DFT results

- InGaOSe₂ (space group Cc, no. 9): mTASK theoretical smallest direct gap 2.923 eV
- Sr₅MgO₆ (space group C2/m, no. 12), +3% biaxial strain in the (100) plane: r2SCAN meta-GGA (remark: without LO-TO splitting) highest zone-center phonon frequency 445 cm⁻¹
- B2 CoAl (space group Pm-3m), +3% shear strain between [001] and [110]: HSE06 hybrid DFT theoretical band gap 0.00 eV [experimental value: unstrained CoAl (Pm-3m): band gap = 0 eV (metallic, no gap)]
- AgIn3Sb2Te2 (space group P-4m2): optB88-vdW formation energy -0.16 eV per atom